First-principles data

crystal & space group & case & method & result \\
\hline
orthorhombic Li$_{2}$ScNiAl$_{2}$ & Cmcm & - & DFT (PBE) & calculated band-gap energy 0.00 eV \\
monoclinic CsGaSe$_{3}$ & P2$_{1}$/c & no spin & r2SCAN+rVV10 & formation enthalpy -0.94 eV per atom \\